Simulation summary

When Al substituting for As in Ta4C2SbAs (P-6m2) (1 in 4) is calculated with DFT (r2SCAN), the cell length a is 3.333 Å, the lattice constant c is 12.46 Å, the mean dopant-site bond length (CN = 6) is 2.702 Å and the per-atom volume change ΔV/V0 is 0.000 %.